Calculated properties

Compound	Space group	System	experiment	Functional	Remark	Result
(11-20)-oriented GaAl4N2As3 surface	R3m	film thickness 7.3 Å	-	DFT-HSE06	doubtful: the cells may differ in a second way, such as a distortion that only some of them made, so their differences needn't come from the stated change	calculated smallest direct gap 2.194 eV
intermetallic La3ZnIn2	P-3m1	-	-	DFT-HSE06	-	calculated band-gap energy 0.00 eV
Mg2In4AlZnSn4	I222	-	-	DFT-HSE06	doubtful: it includes the strain energy of another functional's geometry	excess enthalpy over a mechanical mixture of Ibam MgIn2ZnSn2 and Ibam MgIn2AlSn2 1.194 meV atom⁻¹
intermetallic Ca2YGa6	-	(10-10)-oriented slab, ~13 Å thick ({11-20} of the parent hexagonal lattice), outermost Ca replaced by Sr	-	DFT (LDA)	-	density of electronic states g(E) within roughly 0.2 eV on either side of the Fermi level 0.565 states/eV per atom
(1 0 0)-oriented Ba4SbTe2Br surface	I4/mmm	film thickness 10.3 Å	-	DFT-r2SCAN	-	conduction band minimum below the vacuum level 2.28 eV
Sc4GeO8	C2/m	-	-	DFT-HSE06	-	volume per atom 11.9 Å3/atom
(1 1 0)-oriented intermetallic Sr2Ca surface	I4/mmm	film thickness 5.8 Å	-	AM05	-	work function Φ 0.95 eV
As2Se3	Pnma	-	As2Se3 (amorphous): optical gap = 1.8 eV (bulk glass)	r²SCANh	-	calculated band-gap energy 1.36 eV
Mg2Zn3Se4Te	R3m	-	-	DFT-r2SCAN	-	volume per atom 25.4 Å3/atom
HfTi3C2	P-3m1	-	-	DFT-r2SCAN	-	cell length a 6.228 Å; cell length c 5.040 Å
Zr2Nb2C3	C2/m	-	-	rVV10	-	density of electronic states g(E) within roughly 0.4 eV on either side of the Fermi level 0.330 states/eV per atom
intermetallic Ba2CuZn7	P-4m2	Ga_Zn (site 2 of 5), 7.14% Ga doping	-	DFT-PBEsol	-	density of electronic states g(E) within roughly 0.4 eV on either side of the Fermi level 0.570 states/eV per atom